DFT results

We ran DFT (PBE) on the (111) face of vacancy-ordered double perovskite cesium hexachloromolybdate(IV) (18.4 Å thick film) and found that its electron work function is 5.0 eV.
We ran DFT (PBEsol) on a (001) film of NiSi (about 11 Å thick, with Co for the outermost Ni) and found that its electron work function is 4.6 eV.